Relaxed structures from a DFT study of the reaction RuCl4* → RuCl3* + Cl* on Ru(0001) precovered with 23.6 B per nm²

They can include metastable forms and reference structures, such as a clean host or a free molecule. Learned potentials proposed many of the starting structures, and made any amorphous part.

A slab (B24Ru64), relaxed in rev-vdW-DF2 with the first 32 atoms held:
88
Lattice="10.8425 0 0 -5.4212 9.3898 0 0 0 25" pbc="T T F"
Ru 0 1.565 6
Ru 2.711 1.565 6
Ru 5.421 1.565 6
Ru 8.132 1.565 6
Ru -1.355 3.912 6
Ru 1.355 3.912 6
Ru 4.066 3.912 6
Ru 6.777 3.912 6
Ru -2.711 6.26 6
Ru 0 6.26 6
Ru 2.711 6.26 6
Ru 5.421 6.26 6
Ru -4.066 8.607 6
Ru -1.355 8.607 6
Ru 1.355 8.607 6
Ru 4.066 8.607 6
Ru 1.355 0.783 8.138
Ru 4.066 0.783 8.138
Ru 6.777 0.783 8.138
Ru 9.487 0.783 8.138
Ru 0 3.13 8.138
Ru 2.711 3.13 8.138
Ru 5.421 3.13 8.138
Ru 8.132 3.13 8.138
Ru -1.355 5.477 8.138
Ru 1.355 5.477 8.138
Ru 4.066 5.477 8.138
Ru 6.777 5.477 8.138
Ru -2.711 7.825 8.138
Ru 0 7.825 8.138
Ru 2.711 7.825 8.138
Ru 5.421 7.825 8.138
Ru 2.728 1.581 10.246
Ru 5.402 1.576 10.246
Ru 8.145 1.552 10.23
Ru 6.804 3.9 10.25
Ru -2.716 6.281 10.232
Ru -0.024 6.279 10.216
Ru 2.728 6.256 10.218
Ru 5.433 6.267 10.23
Ru -1.358 8.622 10.246
Ru 1.38 8.593 10.242
Ru -0.024 1.59 10.264
Ru -1.356 3.867 10.25
Ru 1.39 3.883 10.292
Ru 4.048 3.91 10.299
Ru -4.042 8.602 10.265
Ru 4.068 8.616 10.276
Ru 6.773 0.767 12.298
Ru -1.372 5.53 12.338
Ru 1.296 5.494 12.277
Ru -0.001 7.83 12.319
Ru 1.318 0.856 12.385
Ru 5.453 3.148 12.351
Ru -0.012 3.18 12.41
Ru 4.104 5.48 12.438
Ru 6.771 5.466 12.404
Ru 2.686 7.847 12.437
Ru 5.449 7.807 12.415
Ru 4.1 0.803 12.488
Ru 8.092 3.104 12.502
Ru -2.733 7.89 12.615
Ru 9.518 0.711 12.654
Ru 2.698 3.282 12.774
B 2.568 6.254 13.706
B 8.057 1.542 13.924
B 2.522 1.573 13.929
B -1.433 3.898 13.904
B -5.189 9.269 13.885
B -1.256 6.953 14.021
B -1.076 8.605 14.048
B 2.653 9.219 13.981
B -3.044 6.379 14.114
B 6.158 4.368 14.229
B 7.797 4.519 14.247
B 5.804 6.349 14.167
B 4.576 3.667 14.303
B -0.021 4.68 14.257
B 1.6 4.814 14.292
B -4.21 7.802 14.27
B -3.433 9.32 14.263
B 4.113 2.09 14.373
B 3.221 4.871 14.516
B 5.184 0.696 14.604
B 6.799 0.688 14.617
B -1.619 5.439 14.635
B 3.532 0.558 14.81
B 4.79 5.239 14.822
